When Cd2ZnTe3 (P3m1, trigonal) (ε_biax = +0.5% in the (0001) plane) is calculated with r2SCAN (remark: without LO-TO splitting), the top optical phonon is 178 cm-1.